{"formula": "amorphous In-Ga-Zn-O (In:Ga:Zn = 1:1:4)", "case": "O atom (bonded to 2 Ga and 1 Zn; 2.77 Å from the defect) at interstitial H (charge -1; as a hydroxyl; nearest metals Ga at 2.4 Å, Zn at 2.5 Å, Zn at 2.6 Å, Ga at 2.8 Å and Ga at 3.0 Å)", "xc": "r²SCAN", "remark": "such values missed their lab check; a learned potential made the glass; it may ionize in a larger cell; metals trap two of the electrons, and in HSE06 such forms are almost never as stable as charge +1", "electric quadrupole coupling constant C_Q of the O-17 nucleus [MHz]": 5.14, "asymmetry parameter η of the electric field gradient tensor": 0.37}
{"formula": "Sc-doped monoclinic ZrO2 (P21/c) with Sc on 12.5% of cation sites and charge-compensating vacancies on 3.12% of O sites", "case": "zero pressure, one Zr28Sc4O62 SQS", "xc": "DFT-LDA", "remark": "not checked against measurements; the polar phase is strongly distorted", "relative energy with respect to the ferroelectric Pca2_1 phase [meV per formula unit]": -27.7}
{"formula": "diffusion of oxygen along the Σ3 (112)[1-10] symmetrical tilt grain boundary in face-centered cubic rhodium", "xc": "RPBE", "remark": "the same calculation in r2SCAN missed its lab check", "ΔE_sub of O relative to the most stable O state there [eV]": 0.63, "energy of interstitial O above the most favourable O configuration there [eV]": 0.00}
{"formula": "gas-phase dissociation NiPr2 → NiPr + iPr", "case": "parent molecule: diisopropylaminyl radical", "xc": "ωB97M-V//ωB97X-D3(BJ)", "remark": "not checked against measurements", "BDE at 0 K [eV]": 3.07}
{"formula": "methylated amorphous SiO2 with 2.8 × 10¹⁴ Si-CH3/cm² and 1.4 × 10¹⁴ OH/cm² (SiOCH model)", "case": "reaction C-H* + RuO4 → C-(RuO4·H)*, 1.45 nm² of surface per supercell", "xc": "rev-vdW-DF2//r2SCAN+rVV10", "remark": "r2SCAN+rVV10 missed its lab check on barriers; a lower, reacted state exists; one patch of a glass that a learned potential made; the slab may have a lower form", "activation barrier relative to the adsorbed state [eV]": 1.30}
{"formula": "melt-quenched amorphous InGaZnO4 (quench rate 3 K/ps)", "case": "O atom (bonded to 2 In and 1 Zn at 1.94 to 2.08 Å), defect-free, melt-quenched sample 2", "xc": "HSE06 on r2SCAN geometries", "remark": "such values missed their lab check; a learned potential made the glass", "electric quadrupole coupling constant C_Q of the O-17 nucleus [MHz]": 5.25}
{"formula": "Zn+Si co-substituted rocksalt AlN (cation-site fractions: 16.7% Zn, 16.7% Si)", "case": "zero pressure, one Al32Zn8Si8N48 SQS", "xc": "DFT-LDA", "remark": "the same calculation in r2SCAN+rVV10 missed its lab check", "total energy difference with respect to the wurtzite phase [meV per formula unit]": 379.6}
{"formula": "monolayer of NbOBr2 isostructural with NbOI2", "case": "under +1% biaxial strain, relaxed from a polar initial structure", "xc": "r2SCAN+rVV10", "remark": "not checked against measurements", "2D stress along the metal-oxygen chain axis (positive if tensile) [N/m]": 1.11, "2D stress along the halogen-bridged axis (positive if tensile) [N/m]": 0.76}
{"formula": "Cl/Si(100)-(2×1) at one Cl per dimer atom", "case": "reaction SiH3Cl → SiH3* + Cl* (opening one of the surface's Si-Si bonds), 1.18 nm² surface unit cell, gas-phase pressure of 10 Pa", "xc": "transition-state theory on HSE06-D3(BJ)//r2SCAN+rVV10", "remark": "r2SCAN+rVV10 missed its lab check on sticking probabilities; with estimated vibrations", "log10(k/s⁻¹) from the adsorbed state at 250 °C": -16.3}
{"formula": "clean TiC(100) with adsorbed H2O", "case": "molecularly adsorbed at 0.82 per nm²", "xc": "r2SCAN+rVV10", "remark": "this method missed its lab check", "ΔE_ads (negative means binding) [eV]": -0.71}
{"formula": "SiN:H (amorphous, H content 20 at.%, model Si44N62H26)", "case": "reaction Si-H + H2O → Si-OH + H2 of one molecule with one Si-H bond, r(Si–H) = 1.49 Å, one bond selected for low ETS, attacked Si CN = 1 (H) + 3 (N), leaving H CN = 1 (Si)", "xc": "rev-vdW-DF2 on r2SCAN+rVV10 geometries", "remark": "barely checked against measurements; the glass is a bond-switching model; probably about 0.2 eV too low, to judge by coupled cluster on molecules", "ΔE‡ (relative to the separated gas molecule and glass) [eV]": 0.70, "E_act with respect to the molecule's most favorable state next to the bond [eV]": 0.47}
{"formula": "Mo", "sg": "Im-3m", "case": "slip by 1/2[1-11] on (110), under 3% tensile strain along the plane's normal, counting the work against that constant stress", "xc": "RPBE on r2SCAN geometries", "remark": "not checked against measurements", "γ_usf with in-plane atomic positions held fixed and relaxation along the plane normal [mJ/m²]": 1142}
{"formula": "O-vacancy defect near the interface of an amorphous Al2O3 film on amorphous InGaZnO4", "case": "a-Al2O3 side, 5.1 Å from interface 2, site with 3 Al nearest neighbors", "xc": "r²SCAN", "remark": "one site in one model; one charge is only metastable; includes a wider rearrangement of the stack; not converged with the cell's size; a lower structure may be missing; the same calculation in HSE06 missed its lab check", "Fermi level above the amorphous InGaZnO4 VBM at which charge states +2 and +1 have equal formation energy [eV]": 4.04, "Fermi level above the amorphous InGaZnO4 VBM at which charge states +2 and 0 have equal formation energy [eV]": 3.17}
{"formula": "Zn substituting for Sn in free-standing monolayer 1T-SnSe2", "xc": "r2SCAN+rVV10+SOC", "remark": "such values missed their lab check", "(0/-2) charge transition level above the VBM [eV]": 1.16, "(0/-2) charge transition level below the CBM [eV]": -0.08, "ε(0/-2) − E_vac [eV]": -5.13}
{"formula": "CrBr3⁺ formation from gas-phase CrOBr3 (e⁻ + CrOBr3 → CrBr3⁺ + O + 2e⁻)", "xc": "PBE0-D3(BJ)//ωB97X-D3(BJ)", "remark": "not checked against measurements; a ground state's spin is unsure", "thermochemical threshold at 0 K [eV]": 13.47}
{"formula": "a regular In-O bond near the interface of amorphous Al2O3 on amorphous In3GaZn2O8", "case": "3.3 Å into the amorphous In3GaZn2O8 from interface 2, total charge 0, reaction: In-O + H2 → In-H + H-O", "xc": "HISS", "remark": "one path at one site in one model; the bonds that change differ from those named; an end point may not be fully relaxed; not checked against measurements", "energy of the initial state with respect to the neutral site plus free H2 [eV]": 0.58}
{"formula": "V2AlC", "sg": "P63/mmc", "case": "Ru on C's site", "xc": "r²SCAN", "remark": "not checked against measurements", "solution energy of Ru relative to bulk Ru and diamond [eV]": 5.75}
{"formula": "H-covered GaN(0001), with one In atom in the nearest like top site that isn't bonded to the site", "case": "reaction H* + H* → H2(g) (recombinative desorption) at two neighbouring top atoms (Ga-H and Ga-H), H coverage of 3/4 monolayer, surface supercell of 1.05 nm²", "xc": "r2SCAN+rVV10", "TS distance between the two H atoms that become bonded [Å]": 0.78, "R(Ga-H) in the transition-state geometry, shorter of the two bonds broken [Å]": 2.41, "transition-state interatomic distance of the Ga–H bond broken in the reaction, larger of two values [Å]": 2.43, "lower limit of the transition-state imaginary frequency [1/cm]": 389}
{"formula": "interstitial C at the coincidence interface of Si-terminated CoSi2(111) with Ta-terminated WC-type TaN(0001)", "case": "one solute atom per 0.86 nm², matched at 7:12 surface cells, rotated by 10.9°, TaN strained by -2.2% and -2.2%", "xc": "RPBE", "remark": "the same calculation in r2SCAN missed its lab check; an idealized interface, with no sites tried inside the TaN; the conductor would break within itself first", "solute-induced change in the work of separation per solute atom in the Rice-Wang model, solute on the TaN side after fracture (negative = embrittling) [eV]": -0.87}
{"formula": "pyrrole adsorbed on hydroxylated anatase TiO2(001), with 4.7 terminal OH per nm²", "case": "molecularly adsorbed at 0.78 per nm²", "xc": "r2SCAN+rVV10", "remark": "the real surface's reconstruction is left out", "Bader charge on the adsorbate (net, positive for electron loss) [e]": 0.14, "change in vacuum level on adsorption [eV]": -0.37}
{"formula": "reaction Ru(cod)(CO)3(g) + 2 CH3OH(g) → Ru(s) + 4 C2H4(g) + 2 HCHO(g) + 3 CO(g)", "case": "cod: 1,5-cyclooctadiene", "xc": "RPBE//rev-vdW-DF2", "remark": "this method missed its lab check, putting depositions too far uphill", "ΔE_elec of reaction [eV]": 4.57, "reaction Gibbs energy at 200 °C with all gaseous species at partial pressures of 1 bar [eV]": -0.68, "reaction Gibbs energy at 300 °C with all gaseous species at partial pressures of 1 bar [eV]": -1.65, "reaction Gibbs energy at 400 °C with all gaseous species at partial pressures of 1 bar [eV]": -2.60}
{"formula": "Al(acac) adsorbed on Ni(111)", "case": "acac: acetylacetonate", "xc": "RPBE//rev-vdW-DF2", "remark": "the same calculation in rev-vdW-DF2 missed its lab check", "formation energy taking Al(s), CH4(g), H2O(g) and H2(g) as the reference states [eV]": 4.02}
{"formula": "3C-SiC", "sg": "F-43m", "case": "K on Si's site, charge +1, 2 unpaired electrons, no free-carrier scattering, 1e20 defects/cm³, 300 K, relaxation-time approximation", "xc": "PBEsol (partly with r2SCAN force constants) + T-matrix and Boltzmann transport", "remark": "the same calculation in r2SCAN missed its lab check on dopants that give free carriers; the defect's scattering is probably a little low; leaves out scattering by the defect's spin or reorientation; may not be converged in the phonon mesh", "50% accumulation frequency of the lattice thermal conductivity [THz]": 2.5, "mean free path below which phonons carry 50% of the heat [nm]": 550}
{"formula": "amorphous In-Ga-Zn-O (In:Ga:Zn = 1:3:6)", "case": "O atom (neighbours Zn at 1.85 Å (which has 3 O), Zn at 1.90 Å (4 O), Zn at 1.94 Å (4 O); 2.81 Å from the defect) at an O vacancy (charge 0; the missing O was bonded to 1 In, 1 Ga and 1 Zn; nearest metals Ga at 1.7 Å, In at 1.8 Å, Zn at 2.5 Å, Zn at 3.3 Å and Zn at 3.5 Å), broadened by 1 eV, energy scale aligned to the experimental peak of ZnO", "xc": "r2SCAN with a full core hole", "remark": "such values missed their lab check; a learned potential made the glass", "oxygen K-edge XAS onset (0.25 Mb cross-section threshold) [eV]": 531.22, "center of gravity of the O K-edge absorption from 528 to 548 eV [eV]": 538.42, "1st peak energy in O K-XANES (of 3 peaks) [eV]": 534.7, "O K-edge XAS peak position (peak 2 of 3) [eV]": 542.6, "energy of the 3rd of 3 absorption maxima at the oxygen K edge [eV]": 546.4}
{"formula": "substitutional defect Si_W in an unsupported 2H-WSe2 sheet one monolayer thick", "xc": "HSE", "remark": "such values missed their lab check", "(0/-1) charge transition level above the VBM [eV]": 1.12, "(0/-1) charge transition level below the CBM [eV]": 0.95, "ε(0/-1) − E_vac [eV]": -4.35, "(-1/-2) charge transition level above the VBM [eV]": 1.97, "(-1/-2) charge transition level below the CBM [eV]": 0.10, "ε(-1/-2) − E_vac [eV]": -3.50}
{"formula": "V_O with added N near the a-SiO2/a-InGaZnO4 interface (model 2)", "case": "5.7 Å deep in a-SiO2, measured from interface 1", "xc": "HSE", "remark": "one site in one model", "integrated spin density in charge state 0 [μB]": 1, "N–Si bond length, the shortest bond of the N atom, in charge state 0 [Å]": 1.695, "IAO atomic charge of N for the defect in charge state 0 [e]": -0.81, "largest local magnetic moment by Hirshfeld analysis, on N, charge state 0 [μB]": 0.74}
{"formula": "cubic Al2Y", "sg": "Fd-3m, no. 227", "case": "random substitution of aluminum by yttrium, 5.9 defects per 100 lattice sites, i.e. 9% of the Al sublattice, static lattice, directionally averaged", "xc": "LDA + Kubo-Greenwood on PBEsol geometries", "remark": "not checked against measurements", "residual electrical resistivity [micro-ohm cm]": 159, "concentration-normalised residual resistivity of the defects [μΩ cm per % of sites]": 27}
{"formula": "vacuum-separated ZrO2 (-111) slab containing 5 cation layers and constructed from the monoclinic structure (space group P21/c)", "case": "with 5 adsorbed H2O per face in a 44 Å² surface unit cell", "xc": "r2SCAN+rVV10", "remark": "not checked against measurements", "average bond length in cation layer 1 from the surface (averaged over both surfaces) [Å]": 2.150, "average bond length in cation layer 2 from the surface (averaged over both surfaces) [Å]": 2.141, "average bond length in cation layer 3 from the surface (averaged over both surfaces) [Å]": 2.143}
{"formula": "Si0.5Ge0.5(100)-(2×1), with one H on each dimer atom", "case": "etch step (*Si)GeF3 + HF(g) + H2O(g) → *SiH + GeF4(g) + H2O(g) (HF breaking the last Ge-Si back bond, with H2O as the proton's relay; once the site has reacted with 2 HF), four-coordinate germanium site, initial bond distances 1.72, 1.74 and 1.74 Å to fluorine and 2.39 Å to silicon, 1.22 nm² cell", "xc": "rev-vdW-DF2//r2SCAN+rVV10", "remark": "not checked against measurements; one random arrangement of the alloy", "co-adsorption energy of both molecules before reaction (negative if bound) [eV]": -0.81, "ΔEr from isolated reactants to desorbed products [eV]": 0.36, "energy change from the separated reactants to the products as adsorbed, desorption not included [eV]": 0.38, "desorption energy (E_des) of both product molecules [eV]": -0.02}
{"formula": "H2 adsorbate on Co(0001)", "xc": "r2SCAN+rVV10//rev-vdW-DF2", "remark": "the same calculation in rev-vdW-DF2 missed its lab check on binding energies", "harmonic Gibbs free energy of adsorption at 10 Pa and 200 °C [eV]": 0.59, "harmonic Gibbs free energy of adsorption at 10 Pa and 300 °C [eV]": 0.78, "harmonic Gibbs free energy of adsorption at 10 Pa and 400 °C [eV]": 0.97}
{"formula": "GaN", "case": "Au_Ga center, ground-state structure at each charge state q", "xc": "HSE", "remark": "a doubtful electronic state; not checked against measurements", "CTL (0/-1) referenced to the valence band edge, cell volume changed hydrostatically by -1.5% [eV]": 1.588, "CTL (0/-1) referenced to the valence band edge, cell volume changed hydrostatically by +1.5% [eV]": 1.555, "(0/-1) charge transition level above the VBM at +2% biaxial strain in the (001) plane [eV]": 1.425, "thermodynamic transition level (0/-1) relative to the valence band maximum, uniaxial stress along [100] giving -1% strain, energetically preferred orientation [eV]": 1.563, "thermodynamic transition level (0/-1) relative to the valence band maximum, uniaxial stress along [100] giving +1% strain, energetically preferred orientation [eV]": 1.568}
{"formula": "bare C54-TiSi2(001) surface relative to amorphous HfO2 (OH density 6.7 nm⁻²)", "case": "initial uptake of tetrakis(dimethylamido)hafnium after the inhibitor butanal (100 Pa; a full layer wherever it stays), 10 Pa precursor partial pressure", "xc": "transition-state theory on optB88-vdW//r2SCAN+rVV10 (no better than guessing on published processes)", "remark": "r2SCAN+rVV10 missed its lab check on sticking probabilities; first steps on ideal surfaces, not a film's selectivity; one patch of a glass that a learned potential made; the slab has a lower form; this approach missed its lab check on selectivity; uptake on HfO2 is rough; uptake on TiSi2(001) is rough", "log₁₀ of the uptake selectivity ratio, TiSi2(001) over HfO2, at 150 °C": -8.8, "log₁₀ of the uptake selectivity ratio, TiSi2(001) over HfO2, at 250 °C": -9.2}